heazlewoodite (trinickel disulphide), (0001) slab, 11.7 Å film / r²SCAN+rVV10 / WF: 5.39 eV
MoN2Ti(11-20) slab (space group No. 194), 7.2 Å film / PBE / WF: 3.68 eV